First-principles data

formula, symmetry, case, method, remark, result, observed
gas-phase dissociation BH3(NCMe)⁺ → BH3 + MeCN⁺, -, NCMe: acetonitrile, ωB97M-V//ωB97X-D3(BJ), not checked against measurements, ΔE of dissociation at 0 K 3.92 eV, -
ALD surface step Ti(CH₃)* + H* → Ti* + CH₄* on the N/Ti-terminated TiN(100) slab, -, -, rev-vdW-DF2, "this method missed its lab check; the saddle is only one stage's, and another may be higher; a lower minimum lies just before the saddle; DFT didn't follow the whole path", reaction barrier referenced to the separately adsorbed reactants 0.21 eV, -
the gas-phase ligand exchange Si(CH3)4 + AlH3 → SiH(CH3)3 + AlH2(CH3), -, -, ωB97X-D3(BJ), -, d(Si–H) of the new bond in the first product 1.49 Å; Si–H Mayer bond order in the first product (new bond) 0.94; first product's Hirshfeld charge on silicon 0.36 e; Al–C internuclear separation for the new bond in the second-listed product 1.95 Å; Al–C Mayer bond order in the second product (new bond) 1.07; Hirshfeld atomic charge of Al in the second reaction product 0.52 e, -
clean (110) facet of Mo, -, "reaction FC6H4NH2 → C6H5FN* + H* (by C-H scission), 1.12 nm² slab cell, gas phase at 10 Pa", transition-state theory on r²SCAN+rVV10, this method missed its lab check on sticking probabilities; assumes that the H is carried off; with estimated vibrations, "base-10 logarithm of the per-site net rate in s⁻¹ at 150 °C, assuming no competing reactions 3.7; base-10 logarithm of the per-site net rate in s⁻¹ at 250 °C, assuming no competing reactions 4.3; base-10 logarithm of the per-site net rate in s⁻¹ at 350 °C, assuming no competing reactions 4.3; base-10 logarithm of the per-site net rate in s⁻¹ at 450 °C, assuming no competing reactions 4.3", -
clean Si-Co-Si trilayer-terminated CoSi₂(111), -, -, RPBE on r²SCAN+rVV10 geometries, -, WF 5.06 eV, -
the fcc Rh(111) / D022 Al3Ti(112) junction, -, "listed from the bottom up, matched at 13:3 surface cells, strained by up to 2.2%, each crystal's close-packed rows turned from the last one's by 21°", LAK + Landauer transport, the same calculation in r2SCAN missed its lab check on sharp joins of pure metals; an idealized interface, specific resistance 1.46 fΩ m²; mean electron reflection probability for incidence from the lower Rh 83.0 %; mean interface reflection probability for electrons from the upper Al₃Ti 27.1 %; Landauer–Büttiker conductance per unit area 0.3774 ×10¹⁵ S/m², -
monoclinic gallium oxide, -, "pair made of O-site C and an O monovacancy, charge -2, at a 4-fold site of O and a 3-fold site of O, C1 symmetry, atom: the defect's C, with 4 Ga as neighbours", DFT (r2SCAN), -, on-site force constant along the stiffest axis (all other atoms fixed) 35.4 eV/Å²; on-site force constant along the intermediate principal axis (all other atoms fixed) 20.5 eV/Å²; self-force constant along the softest principal axis with the rest of the lattice frozen 18.4 eV/Å², -
wurtzite beryllium oxide, P6₃mc, "Be-site C, +2 charge state, 1 × 10²⁰ defects per cm³, at 300 K within the relaxation time approximation, excluding scattering by free carriers", r²SCAN + T-matrix and Boltzmann transport, this method missed its lab check on dopants that give free carriers; the defect's scattering is probably a little low, cut-off frequency below which phonon modes account for 50% of the lattice heat conduction 6.3 THz; phonon mean free path ℓ at which the normalised accumulated κ is 50% 110 nm, -
diamond cubic Si, Fd-3m, "Be on Si's site, net spin 0 μB at charge 0 and 1 μB at charge -1", DD-r²SCAN, the spin is unsure; depends on the cell's size, (0/-) thermodynamic transition level above the valence band edge 0.12 eV; (0/-) thermodynamic transition level below the conduction band edge 1.02 eV, "Si (Fd-3m): defect level above the valence band 0.1915 eV (single crystal, for Be, acceptor), defect level above the valence band 0.42 eV (for Be, acceptor)"
gas-phase dissociative electron attachment e⁻ + CoCp(OH2) → Co(OH2) + Cp⁻, -, -, PBE0-D3(BJ)//ωB97X-D3(BJ), not checked against measurements, minimum energy thermochemically required for the reaction at 0 K 1.44 eV, -
clean β2(2×4) reconstruction of GaAs(001), -, "reaction PH2C(CH3)3(g) → PHC(CH3)3* + H* (dissociative adsorption; PHC(CH3)3 goes to the Ga atom and H to the As atom) at a threefold atom at the trench's edge and the dimer atom that it bears (bare Ga and bare As), A = 2.55 nm² per surface cell", ωB97M-V//r²SCAN+rVV10, r2SCAN+rVV10 missed its lab check on barriers, activation energy from the adsorbed state 1.63 eV; ETS − E(separated reactants) 0.24 eV; barrier for the reverse reaction 1.03 eV, -
niobium, Im3̄m, substitutional Ag impurity, DFT (r2SCAN), the same calculation in PBEsol missed its lab check, trace of the relaxation volume tensor -1.1 Å^3; slope of the defect formation energy versus biaxial strain in the (110) plane (tensile positive) 5 meV/%; formation energy change per unit tensile strain under [100] uniaxial stress 4 meV/%, -
gas-phase reaction Y(SiH3)Cl2 → YCl2 + SiH3, -, -, a collision-limit estimate on PBE0-D3(BJ), not checked against measurements, log10 of an upper bound on the high-pressure rate constant in s⁻¹ at 200 °C -8.7; log10 of an upper bound on the high-pressure rate constant in s⁻¹ at 300 °C -4.2; log10 of an upper bound on the high-pressure rate constant in s⁻¹ at 400 °C -1.0, -
amorphous InGaZnO4, -, "In atom (bonded to 5 O; 3.49 Å from the defect) at an O vacancy (charge +2; the missing O was bonded to 2 Ga and 1 Zn; nearest metals Zn at 1.6 Å, Ga at 2.3 Å, Ga at 2.3 Å, Ga at 2.6 Å and Ga at 3.2 Å)", HSE06 on r²SCAN geometries, "such values missed their lab check, which had only other elements; a learned potential made the glass", quadrupole coupling constant C_Q of ¹¹⁵In 155 MHz, -
vapor-phase SiH₂ insertion into a bond of ScCl₃ producing Sc(SiH₂Cl)Cl₂, -, -, ωB97M-V//ωB97X-D3(BJ), this method missed its lab check on transition metals' reaction enthalpies; the bond is only partly broken in the product, H(products) − H(reactants) at 298 K -159.2 kJ mol⁻¹; ΔGr at 1 bar and 100 °C -103.6 kJ mol⁻¹; ΔGr at 1 bar and 200 °C -88.3 kJ mol⁻¹; ΔGr at 1 bar and 300 °C -73.2 kJ mol⁻¹; ΔGr at 1 bar and 400 °C -58.1 kJ mol⁻¹, -
"adsorption structure of TiF₄ on bare, non-hydroxylated α-Al₂O₃(0001)", -, molecularly adsorbed at 0.73 per nm², ωB97M-V//r²SCAN+rVV10, "not checked against measurements; partly dissociated, with a bond stretched by over 18%", "energy of adsorption, negative when adsorption is favorable -4.33 eV", -